Computed values

Formula; Functional; Remark; Q = E_f + Em (E_f = 0 if no defect must form) [eV]
lattice diffusion of Re in fcc Rh; PBEsol; "the same calculation in r2SCAN missed its lab check; not relaxed in its magnetic state"; 4.83